DFT results

rev-vdW-DF2 gives the H-transfer step from adsorbed CH3C(N)CH2O to the Cu(111) surface, CH3C(N)CH2O* → CH3C(N)CHO* + H* (remark: not checked against measurements) a ΔEr (each adsorbed species calculated separately) of 0.16 eV.

r2SCAN+rVV10 on rescaled r2SCAN geometries gives an interstitial carbon atom (C_i) in V (Im-3m, no. 229) (in 1 bar CH4 + 1 bar H2, provided no compound precipitates) (remark: the same calculation in r2SCAN missed its lab check on heats of solution; run without spin, though r2SCAN would give the crystal moments; beyond the dilute limit, so only a formal value) a log10 of the carbon solubility (atoms per host atom) at 100 °C of 11.1, a log10 of the carbon solubility (atoms per host atom) at 400 °C of 8.7 and a log10 of the carbon solubility (atoms per host atom) at 800 °C of 7.8.

HSE06 on r2SCAN+rVV10 geometries predicts that calcium-doped Hf0.5Zr0.5O2 in the polar Pca2_1 phase, Ca on 3.12% of cation sites with compensating V_O on 1.56% of O sites (film orientation (111), biaxial strain -1%, one Zr16Hf15CaO63 SQS, switching path: uniform, via tetragonal) (remark: not checked against measurements) has a ferroelectric switching barrier of 51.0 meV per formula unit.

r2SCAN-D4//PBE0-D3(BJ) predicts that the gas-phase reaction Ti(MeCp)(NMe2)3 → Ti(MeCp)H(NMe2)2 + MeN=CH2 (remark: not checked against measurements) has a ΔH‡ (298 K), one step of 205.5 kJ/mol.

PBE0-D3(BJ)//ωB97X-D3(BJ) gives the gas-phase dissociative electron attachment e⁻ + Mn(allyl)2 → Mn(allyl)⁻ + allyl (remark: not checked against measurements; a ground state's spin is unsure) a thermochemical onset at 0 K of 1.47 eV.

r2SCAN predicts that Sb on Ga's site in CuAu-I ordered InGaAs2 (P-4m2) (In and Ga in alternate (001) planes (the real alloy is mostly random), charge +2, atom: In with 4 As at 2.61 to 2.67 Å, 4.2 Å from the defect) has an In Bader charge q (ground state) of 0.71 e and a shift in the QTAIM atomic charge of In from its value in the defect-free crystal of 0.00 e.

dielectric-dependent range-separated hybrid r2SCAN predicts that an adatom of Au on free-standing monolayer WS2 (2H) under 4% biaxial tension has a lowest-energy charge state for a mid-gap Fermi level of 0.00 e, a highest stable charge state of 1 e and a minimum stable charge state of 0.00 e.

HSE06 predicts that a bismuth substitutional on indium (Bi_In) in ZnInGaO4 (R3m, no. 160) (Δμi = 0 for all elements, relative to the elemental phases) (remark: not checked against measurements) has a defect formation energy with EF halfway between the VBM and CBM of 1.95 eV, a defect charge state q (EF at midgap) of 2 e, a formation energy E_f of the defect with charge +2 for a Fermi level at the top of the valence band of -1.09 eV and a formation energy E_f of the defect with charge 0 for a Fermi level at the top of the valence band of 2.10 eV.

ωB97M-V//ωB97X-D3(BJ) predicts that the gas-phase dissociative ionization e⁻ + Sn(OH)3 → Sn(OH)2⁺ + OH + 2 e⁻ (remark: not checked against measurements) has a thermochemical onset at 0 K of 11.24 eV.

rev-vdW-DF2 gives an ordered monolayer of the thiol C10H5F17S (R-SH → RS* + H*, R = 1H,1H,2H,2H-perfluorodecyl, H* on a surface anion) on adsorbate-free Cu2O(111) (remark: this kind of calculation missed its lab check; a non-stoichiometric surface may be more stable; at one density or more, includes a rearrangement of the surface) a packing density with the lowest energy per molecule among 1.61, 2.15 and 3.23 of 2.15 molecules/nm².

ωB97M-V//ωB97X-D3(BJ) predicts that gaseous AlOI (name: iodooxoaluminium) has a cation relaxation energy (E_relaxed − E_neutral geometry) of -0.25 eV and an energy of the optimised anion relative to the vertically formed anion of -0.78 eV.

r2SCAN gives an O atom (bonded to 2 In and 2 Zn; 3.72 Å from the defect) at interstitial H (charge -1; as a hydroxyl; nearest metals Zn at 2.6 Å, In at 2.6 Å, In at 2.7 Å, Ga at 2.8 Å and Ga at 3.1 Å) in a-InGaZnO (In:Ga:Zn = 4:2:3) (remark: such values missed their lab check; a learned potential made the glass; it may ionize in a larger cell; metals trap two of the electrons, and in HSE06 such forms are almost never as stable as charge +1; the sign means little, as η is near 1) a nuclear quadrupole coupling constant C_Q of ¹⁷O of 2.53 MHz and an electric field gradient asymmetry parameter of 0.91.

HSE06-D3(BJ)//r2SCAN+rVV10 gives the etch step (*O)2(*SiH)SiF + HF(g) + H2O(g) → (*O)2SiF2 + *SiH2 + H2O(g) (HF breaking the Si-Si dimer bond, with H2O as the proton's relay; O inserted in two of its back bonds) on Si(100)(2×1)-H, one H atop each dimer atom (1.18 nm² surface cell) (remark: not checked against measurements) a co-adsorption energy of both molecules before reaction (negative if bound) of -0.73 eV, a reaction energy at infinite separation of both reactants and products of -1.78 eV, a reaction energy from the separated reactants to the adsorbed products, before desorption of -1.97 eV and an energy of the desorbed gaseous product relative to its adsorbed state of 0.19 eV.

r2SCAN gives a Zn atom (bonded to 4 O; 3.91 Å from the defect) at interstitial H (charge -1; as a hydroxyl; nearest metals Ga at 2.4 Å, Zn at 2.5 Å, Zn at 2.5 Å, In at 2.5 Å and Zn at 2.6 Å) in a-InGaZnO (In:Ga:Zn = 2:1:3) (remark: not checked against measurements; a learned potential made the glass; it may ionize in a larger cell; metals trap two of the electrons, and in HSE06 such forms are almost never as stable as charge +1; includes a lasting rearrangement of the glass; without the cell's charged background, about 0.2 eV higher per unit of positive charge; with the core hole its sign may differ) an initial-state Zn 1s core-level shift (CLS) from the mean Zn binding energy in the defect-free film of -0.12 eV and a Zn 1s BE shift (initial state only, same atom, defective minus pristine) of -0.14 eV.

harmonic transition-state theory on optB88-vdW//rev-vdW-DF2 gives CCHC(C)O* → CHC* + CCO* on Ru(10-11) (remark: the same calculation in rev-vdW-DF2 missed its lab check on barriers) a log10 of the rate constant of the forward reaction in s⁻¹ at 200 °C of 6.0, a log10 of the rate constant of the forward reaction in s⁻¹ at 300 °C of 7.4, a log10 of the rate constant of the forward reaction in s⁻¹ at 400 °C of 8.3 and a log10(k_rev/s⁻¹) at 300 °C, per site at unit coverages of 2.7.

a collision-limit estimate on ωB97M(2)//PBE0-D3(BJ) predicts that the gas-phase reaction BH2(NH2) → BH(NH2) + H (remark: not checked against measurements) has a common logarithm of an upper bound on the high-pressure-limit rate constant in s⁻¹ at 200 °C of -32.1, a common logarithm of an upper bound on the high-pressure-limit rate constant in s⁻¹ at 300 °C of -23.5 and a common logarithm of an upper bound on the high-pressure-limit rate constant in s⁻¹ at 400 °C of -17.4.